Computed values

CaNiO3 [R-3c] was studied in PBEsol, where its lowest optical phonon frequency at Γ (imaginary shown as negative) equals -100.5 cm-1.

Within MACE-MPA-0 (machine-learned potential), AgCuSb [I4/mmm] is found to have a lowest optical phonon frequency at Γ (imaginary shown as negative) of 54.93 cm-1.

Mn2Al3Si2 [Cm] was studied in SevenNet-0 (machine-learned potential), where its lowest optical phonon frequency at Γ (imaginary shown as negative) equals 110.6 cm-1.

Within PET-OMat-S (machine-learned potential), Y4AgIn [P4/mmm] is found to have a lowest optical phonon frequency at Γ (imaginary shown as negative) of 58.03 cm-1.

Sr3NiAu [C2/m] was studied in PBEsol, where its lowest optical phonon frequency at Γ (imaginary shown as negative) equals 18.18 cm-1.

Within SevenNet-l3i5 (machine-learned potential), CaNi2In2 [I4/mmm] is found to have a lowest optical phonon frequency at Γ (imaginary shown as negative) of 78.35 cm-1.

Within MACE-MPA-0 (machine-learned potential), LaYRuPd [F-43m] is found to have a lowest optical phonon frequency at Γ (imaginary shown as negative) of 65.49 cm-1.

Within PBEsol, PdNiP [P4/nmm] is found to have a lowest optical phonon frequency at Γ (imaginary shown as negative) of 61.19 cm-1.

Sr4Mg3Ag [P4/mmm] was studied in PET-OMAD-S (machine-learned potential), where its lowest optical phonon frequency at Γ (imaginary shown as negative) equals 47.07 cm-1.

BiSeI [P2_1/m] was studied in rVV10, where its lowest optical phonon frequency at Γ (imaginary shown as negative) equals 37.77 cm-1.

Pt3Ag7 [Pmm2] was studied in PBEsol, where its lowest optical phonon frequency at Γ (imaginary shown as negative) equals 30.72 cm-1.

Within MACE-MPA-0 (machine-learned potential), Y5GaAl4 [P4/mmm] is found to have a lowest optical phonon frequency at Γ (imaginary shown as negative) of 60.86 cm-1.

Within PBEsol, Rb2RuI6 [Fm-3m] is found to have a lowest optical phonon frequency at Γ (imaginary shown as negative) of 14.10 cm-1.

Within MACE-MPA-0 (machine-learned potential), Ti6Ru5Ir [Immm] is found to have a lowest optical phonon frequency at Γ (imaginary shown as negative) of 109.1 cm-1.

Within PET-OMat-S (machine-learned potential), Mn4Co3Ni [I4/mmm] is found to have a lowest optical phonon frequency at Γ (imaginary shown as negative) of 185.1 cm-1.

Within PBEsol, Mg2InN [P6_3/mmc] is found to have a lowest optical phonon frequency at Γ (imaginary shown as negative) of 25.29 cm-1.